First-principles data

Within HSE06, the oxygen vacancy near the interface between nitrided SiO2 and the polar faces of 4H-SiC (defect 4.6 Å deep in amorphous SiO2 from interface no. 1, nitridated SiO2 on the Si face of (0001) 4H-SiC, at a site bound to 2 Si) (remark: one site in one model; one charge is only metastable; this method missed its lab check) is found to have a thermodynamic charge-state transition energy (+1/0) measured from the valence band top of 4H-SiC of -0.50 eV, a (+1/0) level below E_C of 4H-SiC of 3.63 eV, a (+1/0) charge transition level above the VBM of amorphous SiO2 of 2.02 eV, a CTL (+1/0) depth below the a-SiO2 CBM of 5.45 eV, a thermodynamic charge-state transition energy (0/-1) measured from the valence band top of 4H-SiC of 4.11 eV and a (0/-1) level below E_C of 4H-SiC of -0.97 eV.